DFT results

NiVAs in Pnma, +1% uniaxial strain along [100] / HSE06 / electronic density of states near the Fermi level (within about 0.4 eV) 0.293 states/eV per atom / elastic strain energy 0.936 meV/atom / uniaxial stress σ (positive in tension) 2.256 GPa
Ta3ReS6Se2 in Imm2 / optB88-vdW / electronic density of states near the Fermi level (within about 0.4 eV) 0.368 states/eV per atom
Pd5FeSb in P4/mmm, -2.25% uniaxial strain along [110] / r2SCAN / electronic density of states near the Fermi level (within about 0.4 eV) 0.388 states/eV per atom / maximum local spin moment 3.555 Bohr magnetons
InAlZr4 in Pm / PBEsol / electronic density of states near the Fermi level (within about 0.4 eV) 0.960 states/eV per atom
Sn3Si5C8 in P3m1, on the lattice of Ge3Si5C8 / OFR2 / electronic density of states near the Fermi level (within about 0.4 eV) 0.201 states/eV per atom
CoMnCaBaO5 in I4/mmm, +2% uniaxial strain along [001] / r2SCAN / electronic density of states near the Fermi level (within about 0.4 eV) 0.220 states/eV per atom / spin polarization near E_F -56.05 % / maximum local spin moment 3.343 Bohr magnetons / elastic strain energy 0.771 meV/atom / uniaxial stress σ (positive in tension) 2.080 GPa
GaPu in I4/mmm / PBEsol+D3(BJ)-ATM (remark: doubtful: it relaxed to a cell whose proportions differ from the given one's by over 8%) / electronic density of states near the Fermi level (within about 0.4 eV) 1.859 states/eV per atom / spin polarization near E_F 59.79 % / maximum local spin moment 4.630 Bohr magnetons
Ni9ScMg2 in R-3m, +1% biaxial strain in the (0001) plane / GAM / electronic density of states near the Fermi level (within about 0.4 eV) 1.047 states/eV per atom / spin polarization near E_F -42.85 % / maximum local spin moment 0.388 Bohr magnetons